Computed values

Calculations on a defect pair of antisite Si on the C sublattice and an O substitutional on C in 4H-CSi (space group P6<sub>3</sub>mc) (4H polytype, charge +1, spin 1/2, on the hexagonal site of C and the quasi-cubic site of C, about Cs symmetry, nucleus: Si with 4 C at 1.85 to 1.88 Å, 2.93 Å from the atom with the most spin, mean of 2 alike) with r2SCAN on HSE06 geometries (remark: this charge is never the stable one; the isotropic part lacks core polarization) yield a Fermi-contact hyperfine coupling a for silicon-29 of -34.0 MHz and an axial spin-dipolar term b of the ²⁹Si A-tensor (A∥ = a<sub>iso</sub> + 2b) of -2.01 MHz.